{"compound": "TS3 (Si–N bond cleavage, Si nitride model cluster SiF3-NHSiH3, aqueous NH2O⁻ etchant)", "system": "3 further explicit waters, etchant at 1 mol/L, associative path; at this point: Si-O forms", "method": "B3LYP-D4/C-PCM", "Si-N distance (bond to the leaving group) [Å]": 1.765, "magnitude of the imaginary frequency [cm-1]": 80, "Si-O distance (forming bond) [Å]": 2.355, "angle between the forming bond and the bond to the leaving group [degrees]": 85}
{"compound": "transition state 1 of the aqueous reaction in which water, aided by H3PO4, splits the Si–N bond of the Si nitride model cluster Si(NH2)2(OH)-N(SiH3)2", "system": "3 further explicit waters, etchant at 1 mol/L, associative path; at this point: Si-O forms", "method": "B3LYP-D4/C-PCM", "Si-N distance (bond to the leaving group) [Å]": 1.712, "magnitude of the imaginary frequency [cm-1]": 45, "Si-O distance (forming bond) [Å]": 2.616, "angle between the forming bond and the bond to the leaving group [degrees]": 84}
{"compound": "the fourth transition state in the aqueous cleavage of the Si-N bond of Si(NH2)3-NHSi(NH2)3 (a cluster model of silicon nitride) by acid hydrolysis with H3O⁺", "system": "3 further explicit waters, etchant at 1 mol/L, associative path; at this point: 2 H transfers", "method": "B3LYP-D4/C-PCM", "Si-N distance (bond to the leaving group) [Å]": 1.843, "magnitude of the imaginary frequency [cm-1]": 782}
{"compound": "gaseous Si(NMe2)2(OiPr)", "system": "name: bis(dimethylamido)(isopropoxo)silicon", "method": "ωB97X-D3(BJ)", "Si-N distance (center to ligand) [Å]": 1.723, "Si-O distance [Å]": 1.660, "N-Si-N angle [degrees]": 108, "smallest N-Si-O angle [degrees]": 103, "largest N-Si-O angle [degrees]": 116}